First-principles data

formula & symmetry & system & method & remark & work function Φ [eV] \\
\hline
hexagonal AuIn & P63/mmc & (10-10)-oriented surface, 7.4 Å thick layer & HSE & doubtful & 3.88 \\
orthorhombic Ir3CoSi2 & Pmc21 & (110)-oriented surface, 6.9 Å thick layer & HSEsol & doubtful & 5.09 \\
rhombohedral GeSi8C & R3m & (11-20)-oriented surface, 7.4 Å thick layer & r²SCAN & - & 5.11 \\
hexagonal Hf4AuZnN2 & P-6m2 & (11-20)-oriented surface, 8.0 Å thick layer & BEEF-vdW & - & 3.59 \\